We ran LAK on r2SCAN geometries on an In atom (bonded to 5 O and 1 H; to 5 O without the defect; 1.97 Å from the defect) at interstitial H (charge -1; as H on metal; nearest metals Zn at 1.5 Å, In at 2.0 Å, In at 3.3 Å, Zn at 3.6 Å and In at 3.7 Å) in non-crystalline In–Ga–Zn oxide with [In]:[Ga]:[Zn] = 1:1:2 (remark: such values missed their lab check, which had only other elements; a learned potential made the glass; usually not the lowest form at this charge; includes a lasting rearrangement of the glass) and found that its ¹¹⁵In nuclear quadrupole coupling constant (C_Q) is 275 MHz.

We ran r2SCAN with semicore states on an In atom (bonded to 6 O at 2.10 to 2.34 Å) in non-crystalline In–Ga–Zn oxide with [In]:[Ga]:[Zn] = 1:3:6 (defect-free, quenched sample 1) (remark: such values missed their lab check, which had only other elements; a learned potential made the glass) and found that its ¹¹⁵In nuclear quadrupole coupling constant (C_Q) is -189 MHz.

We ran HSE06 on r2SCAN geometries on an In atom (bonded to 6 O at 2.11 to 2.31 Å) in non-crystalline In–Ga–Zn oxide with [In]:[Ga]:[Zn] = 4:1:1 (defect-free, quenched sample 2) (remark: such values missed their lab check, which had only other elements; a learned potential made the glass) and found that its ¹¹⁵In nuclear quadrupole coupling constant (C_Q) is 235 MHz.

When an In atom (bonded to 6 O; to 5 O without the defect; 3.83 Å from the defect) at an O vacancy holding one H (charge -1; as H on metal; the missing O was bonded to 3 Ga and 1 Zn; nearest metals Ga at 2.0 Å, Ga at 2.2 Å, Ga at 2.4 Å, Zn at 2.4 Å and Ga at 3.0 Å) in non-crystalline In–Ga–Zn oxide with [In]:[Ga]:[Zn] = 1:3:2 is calculated with HSE06 on r2SCAN geometries (remark: such values missed their lab check, which had only other elements; a learned potential made the glass; it may ionize in a larger cell; metals trap two of the electrons, and in HSE06 such forms are almost never as stable as charge +1; includes a lasting rearrangement of the glass), the ¹¹⁵In nuclear quadrupole coupling constant (C_Q) is 227 MHz.

We ran LAK on r2SCAN geometries on an In atom (bonded to 6 O; 3.65 Å from the defect) at an O vacancy holding one H (charge +1; as H on metal; the missing O was bonded to 4 In; nearest metals In at 2.0 Å, In at 2.3 Å, In at 2.6 Å, In at 2.7 Å and Ga at 3.4 Å) in non-crystalline In–Ga–Zn oxide with [In]:[Ga]:[Zn] = 10:1:1 (remark: such values missed their lab check, which had only other elements; a learned potential made the glass; the sign means little, as η is near 1) and found that its ¹¹⁵In nuclear quadrupole coupling constant (C_Q) is -252 MHz.

We ran LAK on r2SCAN geometries on an In atom (bonded to 6 O at 2.12 to 2.24 Å) in non-crystalline In–Ga–Zn oxide with [In]:[Ga]:[Zn] = 2:1:1 (defect-free, quenched sample 1) (remark: such values missed their lab check, which had only other elements; a learned potential made the glass) and found that its ¹¹⁵In nuclear quadrupole coupling constant (C_Q) is 120 MHz.

When an In atom (bonded to 5 O at 2.09 to 2.24 Å) in amorphous In-Ga-Zn oxide (In:Ga:Zn = 1:2:1) (defect-free, quenched sample 3) is calculated with r2SCAN (remark: such values missed their lab check, which had only other elements; a learned potential made the glass), the ¹¹⁵In nuclear quadrupole coupling constant (C_Q) is 218 MHz and the quadrupolar asymmetry parameter η_Q is 0.67.

When an In atom (bonded to 5 O; 2.92 Å from the defect) at interstitial H (charge -1; as a hydroxyl; nearest metals In at 2.7 Å, In at 2.8 Å, In at 2.9 Å, In at 3.0 Å and Zn at 3.1 Å) in non-crystalline In–Ga–Zn oxide with [In]:[Ga]:[Zn] = 3:1:1 is calculated with r2SCAN (remark: such values missed their lab check, which had only other elements; a learned potential made the glass; metals trap two of the electrons, and in HSE06 such forms are almost never as stable as charge +1; includes a lasting rearrangement of the glass; the sign means little, as η is near 1), the ¹¹⁵In nuclear quadrupole coupling constant (C_Q) is 190 MHz and the quadrupolar asymmetry parameter η_Q is 0.97.

When an In atom (bonded to 5 O at 2.09 to 2.20 Å) in melt-quenched amorphous InGaZnO4 (quench rate 270 K/ps) (defect-free, quenched sample 3) is calculated with HSE06 on r2SCAN geometries (remark: such values missed their lab check, which had only other elements; a learned potential made the glass; the sign means little, as η is near 1), the ¹¹⁵In nuclear quadrupole coupling constant (C_Q) is 221 MHz.

When an In atom (bonded to 6 O; 3.32 Å from the defect) at an O vacancy (charge 0; the missing O was bonded to 2 In and 1 Zn; nearest metals Zn at 1.7 Å, In at 1.9 Å, In at 2.1 Å, In at 3.3 Å and Zn at 3.5 Å) in non-crystalline In–Ga–Zn oxide with [In]:[Ga]:[Zn] = 2:1:3 is calculated with HSE06 on r2SCAN geometries (remark: such values missed their lab check, which had only other elements; a learned potential made the glass; it may ionize in a larger cell), the ¹¹⁵In nuclear quadrupole coupling constant (C_Q) is -168 MHz.

We ran HSE06 on r2SCAN geometries on an In atom (bonded to 6 O; to 5 O without the defect; 3.65 Å from the defect) at an O vacancy holding one H (charge -1; as H on metal; the missing O was bonded to 3 In; nearest metals In at 1.8 Å, In at 1.9 Å, In at 2.2 Å, In at 3.5 Å and In at 3.5 Å) in amorphous-phase In2O3 (remark: such values missed their lab check, which had only other elements; a learned potential made the glass; it may ionize in a larger cell; metals trap two of the electrons, and in HSE06 such forms are almost never as stable as charge +1) and found that its ¹¹⁵In nuclear quadrupole coupling constant (C_Q) is -168 MHz.

When an In atom (bonded to 6 O; 3.26 Å from the defect) at an O vacancy (charge +2; the missing O was bonded to 2 In and 2 Ga; nearest metals Ga at 2.0 Å, In at 2.4 Å, In at 3.0 Å, Ga at 3.1 Å and In at 3.3 Å) in amorphous In-Ga-O with In:Ga = 1:5 is calculated with HSE06 on r2SCAN geometries (remark: such values missed their lab check, which had only other elements; a learned potential made the glass; includes a lasting rearrangement of the glass), the ¹¹⁵In nuclear quadrupole coupling constant (C_Q) is -368 MHz.

When an In atom (bonded to 6 O; 3.88 Å from the defect) at interstitial H (charge -1; as H on metal; nearest metals Zn at 1.8 Å, In at 1.9 Å, Zn at 2.0 Å, Zn at 3.0 Å and In at 3.1 Å) in amorphous In-Zn-O with In:Zn = 1:1 is calculated with HSE06 on r2SCAN geometries (remark: such values missed their lab check, which had only other elements; a learned potential made the glass; it may ionize in a larger cell; usually not the lowest form at this charge), the ¹¹⁵In nuclear quadrupole coupling constant (C_Q) is -131 MHz.

When an In atom (bonded to 6 O at 2.14 to 2.40 Å) in amorphous In-Zn-O with In:Zn = 1:3 (defect-free, quenched sample 2) is calculated with HSE06 on r2SCAN geometries (remark: such values missed their lab check, which had only other elements; a learned potential made the glass), the ¹¹⁵In nuclear quadrupole coupling constant (C_Q) is 141 MHz.

We ran HSE06 on r2SCAN geometries on an In atom (bonded to 6 O at 2.11 to 2.35 Å) in non-crystalline In–Ga–Zn oxide with [In]:[Ga]:[Zn] = 5:1:3 (defect-free, quenched sample 2) (remark: such values missed their lab check, which had only other elements; a learned potential made the glass; the sign means little, as η is near 1) and found that its ¹¹⁵In nuclear quadrupole coupling constant (C_Q) is 134 MHz.

When an In atom (bonded to 5 O; 2.49 Å from the defect) at an O vacancy holding two H (charge +2; as one H on metal and a hydroxyl; the missing O was bonded to 3 In; nearest metals In at 2.0 Å, In at 2.3 Å, In at 2.6 Å, In at 2.9 Å and In at 3.3 Å) in non-crystalline In–Ga–Zn oxide with [In]:[Ga]:[Zn] = 5:1:6 is calculated with LAK on r2SCAN geometries (remark: such values missed their lab check, which had only other elements; a learned potential made the glass), the ¹¹⁵In nuclear quadrupole coupling constant (C_Q) is 207 MHz.

When an In atom (bonded to 4 O at 2.01 to 2.09 Å) in amorphous In-Zn oxide (In:Zn = 2:1) (defect-free, quenched sample 2) is calculated with r2SCAN (remark: such values missed their lab check, which had only other elements; a learned potential made the glass), the ¹¹⁵In nuclear quadrupole coupling constant (C_Q) is -205 MHz and the quadrupolar asymmetry parameter η_Q is 0.12.

When an In atom (bonded to 5 O; to 6 O without the defect; 2.96 Å from the defect) at interstitial H (charge +1; as a hydroxyl; nearest metals Zn at 2.3 Å, Zn at 2.6 Å, Zn at 2.7 Å, In at 2.8 Å and In at 2.8 Å) in non-crystalline In–Ga–Zn oxide with [In]:[Ga]:[Zn] = 4:2:3 is calculated with HSE06 on r2SCAN geometries (remark: such values missed their lab check, which had only other elements; a learned potential made the glass), the ¹¹⁵In nuclear quadrupole coupling constant (C_Q) is 290 MHz.

When an In atom (bonded to 5 O; 3.50 Å from the defect) at interstitial H (charge -1; as H on metal; nearest metals In at 1.8 Å, Zn at 1.8 Å, In at 2.8 Å, Zn at 2.8 Å and Zn at 3.0 Å) in non-crystalline In–Ga–Zn oxide with [In]:[Ga]:[Zn] = 3:1:2 is calculated with LAK on r2SCAN geometries (remark: such values missed their lab check, which had only other elements; a learned potential made the glass; usually not the lowest form at this charge; includes a lasting rearrangement of the glass), the ¹¹⁵In nuclear quadrupole coupling constant (C_Q) is 291 MHz.

We ran r2SCAN on an In atom (bonded to 5 O; to 6 O without the defect; 2.53 Å from the defect) at an O vacancy (charge 0; the missing O was bonded to 3 In and 1 Ga; nearest metals In at 1.9 Å, In at 2.2 Å, In at 2.5 Å, Ga at 3.1 Å and Ga at 3.5 Å) in amorphous In-Ga-O with In:Ga = 3:1 (remark: such values missed their lab check, which had only other elements; a learned potential made the glass; it may ionize in a larger cell; includes a lasting rearrangement of the glass; the sign means little, as η is near 1) and found that its ¹¹⁵In nuclear quadrupole coupling constant (C_Q) is 286 MHz and its quadrupolar asymmetry parameter η_Q is 0.94.

When an In atom (bonded to 5 O; 3.52 Å from the defect) at an O vacancy holding one H (charge -1; as H on metal; the missing O was bonded to 4 In; nearest metals In at 2.0 Å, In at 2.1 Å, In at 2.2 Å, In at 2.8 Å and Ga at 3.3 Å) in amorphous In-Ga-O with In:Ga = 1:2 is calculated with LAK on r2SCAN geometries (remark: such values missed their lab check, which had only other elements; a learned potential made the glass; metals trap two of the electrons, and in HSE06 such forms are almost never as stable as charge +1), the ¹¹⁵In nuclear quadrupole coupling constant (C_Q) is 69 MHz.